L21 HoAu2In(110) surface, d_slab = 4.9 Å; WC (remark: doubtful: the run may have ended in a false, metastable or unconverged electronic or spin state); density of states N(E) averaged over approximately EF ± 0.2 eV 4.766 states/eV per atom; degree of spin polarisation around EF -92.38 %; largest on-site spin moment 3.452 μB
Ti4GaC2Se(11-20) surface in P-6m2, d_slab = 4.7 Å; r2SCAN meta-GGA; density of states N(E) averaged over approximately EF ± 0.2 eV 0.674 states/eV per atom
YIrGe(110) surface in Pnma, d_slab = 3.6 Å; r2SCAN meta-GGA; density of states N(E) averaged over approximately EF ± 0.2 eV 0.460 states/eV per atom
LuAu4(110) surface in I4/m, d_slab = 14.1 Å; DFT (PBEsol); density of states N(E) averaged over approximately EF ± 0.2 eV 0.363 states/eV per atom
LaRhSn(10-10) surface in P-62m, d_slab = 12.8 Å; r2SCAN+SOC; density of states N(E) averaged over approximately EF ± 0.2 eV 0.649 states/eV per atom
Nb11Mo in Cmmm, (010) surface, 13.8 Å film; r2SCAN+D3(BJ)-ATM; density of states N(E) averaged over approximately EF ± 0.2 eV 1.272 states/eV per atom
VMo4(0001) surface in R-3m, d_slab = 4.5 Å; DFT (PBEsol); density of states N(E) averaged over approximately EF ± 0.2 eV 1.271 states/eV per atom
SrAg2GaS4(100) surface in I-42m, d_slab = 16.8 Å; HISS (remark: doubtful: the cells may differ in a second way, such as a distortion that only some of them made, so their differences needn't come from the stated change); density of states N(E) averaged over approximately EF ± 0.2 eV 0.313 states/eV per atom
TiPdCuIn in F-43m; TASK; density of states N(E) averaged over approximately EF ± 0.2 eV 0.455 states/eV per atom; ⟨vF⟩ 3.753 10⁵ m/s
CrZn4, (110) film, about 13 Å thick ({210} on the underlying cubic axes); r2SCAN meta-GGA; density of states N(E) averaged over approximately EF ± 0.2 eV 0.307 states/eV per atom; degree of spin polarisation around EF -13.39 %
Y2SbTe(110) surface in P4/mmm, d_slab = 18.3 Å; DFT (PBEsol) (remark: doubtful); density of states N(E) averaged over approximately EF ± 0.2 eV 0.353 states/eV per atom
V8Sn in I4/mmm, (101) surface, 11.5 Å film; HSE06 hybrid DFT; density of states N(E) averaged over approximately EF ± 0.2 eV 0.577 states/eV per atom
MoCu(110) surface in P4/mmm, d_slab = 9.1 Å; r2SCAN+rVV10; density of states N(E) averaged over approximately EF ± 0.2 eV 1.148 states/eV per atom
NbMo(100) surface in P4/nmm, d_slab = 9.0 Å; r2SCAN+SOC (remark: doubtful); density of states N(E) averaged over approximately EF ± 0.2 eV 0.870 states/eV per atom
Fe4CoAl2(0001) surface in R-3m, d_slab = 5.8 Å; DFT (PBEsol); density of states N(E) averaged over approximately EF ± 0.2 eV 0.892 states/eV per atom; degree of spin polarisation around EF -24.44 %; largest on-site spin moment 2.614 μB
FeSi in Pm-3m, (110) surface, 13.5 Å film; HISS; density of states N(E) averaged over approximately EF ± 0.2 eV 0.166 states/eV per atom